Simulation summary

rev-vdW-DF2//r²SCAN+rVV10 run on BuPO3H2 adsorbed on α-cristobalite SiO2(101) with 4.9 single silanols per nm², coverage 0.61 per nm², intact (remark: the same calculation in r2SCAN+rVV10 missed its lab check) finished: adsorption energy (negative if bound) = -1.30 eV